a free-standing (001) film of 6 cation layers cut from monoclinic (P21/c) ZrO2 (2×1 cell, bare, doped with 1 Mg for Zr and 1 O vacancy per 54 Å² cell, dopants in the second cation layer) was studied in r2SCAN+rVV10 (remark: not checked against measurements), where its Mg solution energy with rocksalt MgO as source and monoclinic ZrO₂ as sink equals 1.000 eV per Mg and its doping-induced change in the vacuum level difference (dopant-side surface minus opposite surface) equals -0.12 eV.